{"compound": "cubic CoS2", "space_group": "Pa-3", "method": "GGA-PBEsol", "remark": "doubtful", "mean nearest-neighbour distance [angstrom]": 2.218}
{"compound": "rhombohedral GeSb2Te4", "space_group": "R-3m", "system": "-0.75% uniaxial strain parallel to [1-100]", "method": "GGA-PBEsol", "near-Fermi-level density of states (DOS, window half-width ≈ 0.2 eV) [states/eV per atom]": 0.327, "total energy per atom referenced to zero strain [meV/atom]": 0.202, "σ_uniaxial (tensile > 0) [GPa]": -0.291}